* K4SnPb3Br12 (I4/m): GGA-PBEsol conduction-band effective mass 0.20 m0
* KCoC₄O₄ (I4̄): r²SCAN (remark: doubtful) conduction-band effective mass 3.72 m0
* MgB₄ (Pnma), under biaxial strain of +3.6% in the (001) plane: r²SCAN (remark: doubtful: the gap is so narrow that the bands may be inverted) conduction-band effective mass 0.45 m0
* InAl3STe5 (Cm), at 4.5 GPa: DFT-LDA (remark: doubtful) conduction-band effective mass 0.22 m0
* C₆H₁₀Se₆ (C2), at p = 6 GPa: rVV10 conduction-band effective mass 1.10 m0
* MgCdZnSe3 (P63mc), at 3 GPa: r²SCAN conduction-band effective mass 0.15 m0
* Ag₂CdGeSSe₃ (Cm): LMBJ conduction-band effective mass 0.19 m0
* AuTlI4 (C2/m): rev-vdW-DF2 (remark: doubtful: the gap is so narrow that the bands may be inverted) conduction-band effective mass 0.33 m0